Q: What does harmonic transition-state theory on rev-vdW-DF2 give for the reaction Mo(cyclo[CCHCHCHCHCH])(C6H6)* → Mo(C6H6)* + cyclo[CCHCHCHCHCH]* on Si-terminated hexagonal MoSi2(10-11) (remark: this method missed its lab check on barriers)?
A: The log10 of the forward rate constant in s⁻¹ at 200 °C is 12.1, the log10 of the forward rate constant in s⁻¹ at 300 °C is 12.2, the log10 of the forward rate constant in s⁻¹ at 400 °C is 12.3 and the log10 of the reverse rate constant in s⁻¹ at 300 °C, per site at unit coverages is 5.1.

Task: estimate the PBEsol on HSE06 geometries result for N on Al's site in wurtzite AlN in P63mc (charge -3, spin 1/2, about C1 symmetry).
Answer: N↑ − N↓ summed over all Al atoms 0.09 electrons and N↑ − N↓ summed over all N atoms 0.91 electrons

Task: estimate the transition-state theory on r2SCAN+rVV10 result for the reaction Mo(CO)6 → Mo(CO)5* + CO on β-Si3N4(0001) with 6.0 × 10¹⁴ cm⁻² OH and 6.0 × 10¹⁴ cm⁻² NH (surface cell area 1.50 nm², p = 10 Pa) (remark: this method missed its lab check on sticking probabilities; the slab has a lower form).
Answer: Arrhenius activation energy for reaction from the adsorbed state (250 °C) 1.49 eV, log10(A / s⁻¹) for the reaction from the adsorbed state at 250 °C 13.2, log10 k_fwd (k_fwd in s⁻¹, adsorbed reactant) at 250 °C -1.2, log10(k_rev/s⁻¹) at 250 °C 8.1 and log10 of the reaction probability per surface collision at 250 °C -13.1

Q: What does r2SCAN+rVV10 give for ZnEt2 adsorbed on a free monolayer of h-BN (molecular adsorption, coverage 0.74 nm⁻²) (remark: not checked against measurements)?
A: The E_slab+ads − E_slab − E_ads,free is -0.48 eV.

Q: What does B2GP-PLYP-D3(BJ)//ωB97X-D3(BJ) give for the gas-phase dissociative electron attachment e⁻ + nHexNH2 → NH2CH2CH2CH2CH2 + C2H5⁻ (parent molecule: hexylamine) (remark: not checked against measurements)?
A: The 0 K thermochemical threshold energy is 3.97 eV.

Q: What does RPBE on rescaled r2SCAN geometries give for an unsupported Ø 0.87 nm nanowire with [0001] axial orientation, made of TaN in P-6m2 (periodic Ta8N8 cell of 16 atoms, current parallel to the wire, at 300 K) (remark: not checked against measurements)?
A: The ballistic conductance Gb is 4.36 G₀, the ballistic conductance per unit area is 0.556 ×10¹⁵ S/m², the conductance per unit cross section relative to bulk in the ballistic limit is 19.9, the fraction of bulk conductivity at the same constant scattering time is 29.9 and the relative contribution of the majority spin channel to the total ballistic conductance is 41 %.

Task: estimate the HSE06 result for an O atom (bonded to 2 Zr at 2.02 to 2.11 Å and 1 Hf at 2.13 Å; 3.2 Å from the defect's centre; 1.9 Å into the orthorhombic Hf0.5Zr0.5O2 from the interface) at an O vacancy (charge -2; 0.3 Å into the orthorhombic Hf0.5Zr0.5O2 from the interface) in a stack of o-phase Hf0.5Zr0.5O2(100) on an amorphous SiO2 layer (remark: one small model of the interface; the alloy is an ordered stand-in).
Answer: ground-state IAO charge of O -0.75 e

Q: What does ωB97M-V/SMD//B3LYP-D4 with 12 explicit outer waters give for the aqueous half-reaction [VOCl2(H2O)3] + H⁺ + e⁻ ⇌ [VCl2(OH)(H2O)3] (remark: the method's mean absolute error on like measurements is 0.19 V)?
A: The standard reduction potential on the SHE scale is 0.58 V.

Task: estimate the r2SCAN+rVV10 result for the band of the symmetric Ir-O stretch of O bonded to three Ir (4 modes per cell) on Ir(111), with a quarter layer of O in fcc hollows (2×2) (1.0 nm² supercell) (remark: such values missed their lab check in r2SCAN+rVV10).
Answer: mean harmonic wavenumber weighted by IR intensity 538 cm⁻¹

Task: estimate the HSE06-D3(BJ)//r2SCAN+rVV10 result for the reaction O-SiMe3* + O3 → O-SiMe2(OOOMe)* (oxidant's insertion; following O-H* + SiMe3(NMe2) → O-SiMe3* + HNMe2; the grafted Si is bonded to one O of the surface) on α-cristobalite SiO2(101) with 4.9 single silanols per nm² (1.63 nm² cell) (remark: not checked against measurements; one determinant describes ozone poorly).
Answer: activation energy from the adsorbed state 1.27 eV, ΔE‡ measured from the infinitely separated reactants 1.02 eV, reverse barrier 4.10 eV and overall kinetic barrier (largest cumulative energy climb between any state and a later one) 1.27 eV

Task: estimate the r2SCAN+rVV10//rev-vdW-DF2 result for the Mo2N(001) slab (β phase, Mo/N termination) with N(CH3)2 adsorbed (remark: the same calculation in rev-vdW-DF2 missed its lab check).
Answer: formation energy E_f with respect to gaseous CH4, NH3 and H2 0.91 eV

Q: What does HISS give for an O vacancy near the interface of amorphous HfO2 on amorphous InGa3Zn2O8 (2.0 Å into the amorphous HfO2 from interface 2, total charge +1, reaction: H in the O vacancy → the vacancy + H on a nearby anion) (remark: one path at one site in one model; may include a change elsewhere in the stack; not checked against measurements)?
A: The forward activation energy is 2.55 eV.

Task: estimate the HSE06 + Boltzmann transport with a constant relaxation time result for YPd2Si in Pnma (r2SCAN-optimized geometry, lattice parameters a > b > c) (remark: the same calculation in r2SCAN missed its lab check on Hall coefficients for a constant mean free path; so anisotropic that a polycrystal's value can lie far from the mean).
Answer: 295 K ordinary Hall coeff. (low field, B along a, − for electrons, + for holes) -12.4 ×10⁻¹⁰ m³/C, ordinary Hall effect (OHE) coefficient in a weak b-axis magnetic field at 295 K (negative for electrons) 1.92 ×10⁻¹⁰ m³/C, low-field ordinary Hall coefficient RH at 295 K for B ∥ c -6.04 ×10⁻¹⁰ m³/C and ordinary ⟨RH⟩ (295 K, B → 0, orientation average) -5.52 ×10⁻¹⁰ m³/C

Q: What does ωB97X-D3(BJ) give for the transition state of the gas-phase silylation Ru(C2H5)Cp(CO)2 + SiH4 → Ru(C2H5)(SiH3)(CO)2 + CpH (along the singlet reaction coordinate)?
A: The incipient H–C bond distance is 1.56 Å and the Mayer bond order of the incipient H···C bond is 0.34.

Task: estimate the LDA on r2SCAN+rVV10 geometries result for a free-standing (100) slab of monoclinic (P21/c) HfO2 with 2 cation layers (clean surface) (remark: not checked against measurements).
Answer: specific surface energy (mean of both faces) 1.90 J/m², energy with respect to the bulk monoclinic (P21/c) phase 1609.8 meV per cation and absolute difference in E_vac between the top and bottom surfaces 0.00 eV

Task: estimate the r2SCAN result for a C_Si-V_Si pair in diamond cubic Si (total magnetization (μB): 0 for q = 0, 1 for q = -1) (remark: the spin is unsure; may be a broken-symmetry spin state; such barriers missed their lab check, and real ones can be far lower).
Answer: Marcus barrier for hole capture in charge state -1 0.36 eV

Task: estimate the RPBE//rev-vdW-DF2 result for SiH3 adsorbed on Mo(110) precovered with 2.9 (CH3)3CN per nm² (1.75 nm² cell) (remark: the same calculation in rev-vdW-DF2 missed its lab check on clean surfaces; an adsorbed state may be short-lived; the clean surface's cell may differ in width).
Answer: shift in adsorption energy vs. the clean surface (positive if weaker) 0.55 eV

Q: What does ωB97M-V/SMD//B3LYP-D4 give for F⁻-mediated hydrolysis of the Si–O linkage in the SiO2 model compound Si(OH)2F-OSi(OH)3 under aqueous conditions (plus 3 explicit H2O, etchant conc. 1 M, proceeding associatively) (remark: this method missed its lab check)?
A: The electronic energy of the pre-reaction complex with respect to the separated reactants is -90.4 kJ/mol, the relative electronic energy of TS1 (Si–O bond forming, separated reactants = 0) is -70.2 kJ/mol, the electronic energy change from the separated reactants to the first intermediate (adduct) is -74.7 kJ/mol, the ΔE(TS2, H transfer) relative to separated reactants is -54.6 kJ/mol, the INT2 (adduct) electronic energy relative to infinitely separated reactants is -58.3 kJ/mol and the electronic energy of TS3 (Si–O bond cleavage and H transfer) relative to separated reactants is -42.0 kJ/mol.

Q: What does r2SCAN give for a Zn atom (bonded to 4 O; 3.83 Å from the defect) at an O vacancy holding one H (charge -1; as H on metal; the missing O was bonded to 2 In and 2 Zn; nearest metals Zn at 1.8 Å, Zn at 1.9 Å, In at 2.1 Å, In at 2.5 Å and Zn at 3.6 Å) in amorphous In-Ga-Zn oxide (In:Ga:Zn = 4:2:3) (remark: not checked against measurements; a learned potential made the glass; it may ionize in a larger cell; metals trap two of the electrons, and in HSE06 such forms are almost never as stable as charge +1; without the cell's charged background, about 0.2 eV higher per unit of positive charge; with the core hole its sign may differ)?
A: The initial-state Zn 1s core-level binding energy shift relative to the Zn average in the defect-free film is -0.15 eV and the defect-induced initial-state shift in the Zn 1s binding energy of the same atom is 0.24 eV.

Q: What does r2SCAN+rVV10//rev-vdW-DF2 give for the CH3CH2C_ads → CH3CHC_ads + H_ads step on the Ru/Si-terminated surface of CsCl-type RuSi(110) (remark: not checked against measurements)?
A: The ΔrE for separately adsorbed species is -0.05 eV.

Q: What does r2SCAN give for a Zn atom (neighbours O at 1.94, 1.96 and 1.98 Å; H at 1.79 Å; nearest metal Zn at 2.81 Å; 1.79 Å from the defect) at interstitial H (charge 0; as H on metal; nearest metals Zn at 1.8 Å, Zn at 1.8 Å, Ga at 3.1 Å, In at 3.1 Å and Zn at 3.2 Å) in a-InGaZnO (In:Ga:Zn = 1:1:4) (remark: a learned potential made the glass; the structure isn't a minimum in HSE06; this form is never the stable one in HSE06)?
A: The l = 0 component of the spin population in the atom's PAW augmentation sphere is -0.007 electrons, the p spin population ρp inside the atom's PAW sphere is 0.008 electrons and the l = 2 spin population in the atom's PAW augmentation sphere is 0.041 electrons.

Q: What does RPBE//r2SCAN+rVV10 give for the reaction F* + SiF3* → SiF4 (ligand's removal by a reducing agent's fragment; following SiF4 → SiF3* + F*; the grafted Si is bonded to three Ru of the surface) on adsorbate-free Ru(0001) (surface cell area 1.01 nm²) (remark: not checked against measurements)?
A: The overall reaction energy, products separated is -0.75 eV, the pre-desorption reaction energy (to adsorbed products) is 0.28 eV and the energy of desorption of the gaseous product is -1.03 eV.

Task: estimate the LAK ΔSCF on r2SCAN geometries result for the O atom (of those within 4 Å) whose 1s level changes most at an O vacancy holding one H (charge +1) in amorphous In-Ga oxide (In:Ga = 3:1) (remark: not checked against measurements; a learned potential made the glass; without the cell's charged background, about 0.2 eV higher per unit of positive charge; some sites include a lasting rearrangement of the glass).
Answer: mean O 1s binding energy of 12 sites minus that of all O atoms in the defect-free film 0.04 eV, lowest O 1s core-level shift among 12 sites, relative to the mean O 1s binding energy of the defect-free film -0.57 eV, highest of 12 site-resolved oxygen 1s binding-energy shifts, with the oxygen mean in the defect-free film taken as zero 0.61 eV, O 1s XPS binding energy shift from the oxygen average of the defect-free film, mean of the 3 sites coordinated to 2 In and 1 Ga -0.08 eV and O 1s XPS binding-energy shift from the element's average in the defect-free film (mean over the 4 sites 4-fold coordinated by In) -0.14 eV

Task: estimate the ωB97M-V//ωB97X-D3(BJ) result for gaseous IrF3Cl (name: chlorotrifluoroiridium).
Answer: lowest-energy spin multiplicity 4